First-principles data

According to DFT (PBEsol), RuRh₃(3 1 1) surface [Pm3̄m, no. 221] (9.1 Å thick layer) has a density of electronic states g(E) within roughly 0.2 eV on either side of the Fermi level of 1.533 states/eV per atom.
According to DFT (LDA), CuSnSb₂(1 1 0) surface [I4̄2d, no. 122] (10.9 Å thick layer) has a density of electronic states g(E) within roughly 0.2 eV on either side of the Fermi level of 0.359 states/eV per atom.
According to vdW-DF2, Ag₂Te₂S(0 1 0) surface [C2/m, no. 12] (8.5 Å thick layer) has a density of electronic states g(E) within roughly 0.2 eV on either side of the Fermi level of 0.374 states/eV per atom.
At the vdW-DF3-opt1 level, TaNi₄Ga [C2/m, no. 12] shows a density of electronic states g(E) within roughly 0.2 eV on either side of the Fermi level of 0.551 states/eV per atom.
At the hybrid DFT (HSE06) level, TiTa₄Nb₅ [P4/mmm, no. 123] shows a density of electronic states g(E) within roughly 0.2 eV on either side of the Fermi level of 1.293 states/eV per atom.
At the DFT (LDA) level, a (11-20) film of Ni2Ga2Al (about 8 Å thick (on the ordered crystal's own axes), with In for the outermost Al) shows a density of electronic states g(E) within roughly 0.2 eV on either side of the Fermi level of 0.436 states/eV per atom.
At the DFT (r2SCAN) level, Mg₂Au₂Ag [P4/mbm, no. 127] shows a density of electronic states g(E) within roughly 0.2 eV on either side of the Fermi level of 0.317 states/eV per atom.
At the r2SCAN+rVV10+SOC level, Ba₄CuZn [P4/mmm, no. 123] shows a density of electronic states g(E) within roughly 0.2 eV on either side of the Fermi level of 1.067 states/eV per atom.